DFT results

## Al4In2As5Sb (No. 156)
B3PW91 results
computed band gap: 1.45 eV

## Ni4P2O9 (No. 62)
HSE06 results
computed band gap: 3.60 eV

## Ti2WTa3C6 (No. 164)
optB88-vdW results
computed band gap: 0.00 eV

## Sn3VS4Te4 (No. 156)
rVV10 results
computed band gap: 0.00 eV